Calculated properties

LDA run on RbAg2TlSe2 [C2/m, #12] (remark: doubtful: it includes the strain energy of another functional's geometry) finished: energy per atom referenced to the P-3m1-ordered phase with 25% unlike pairs = 13.07 meV per atom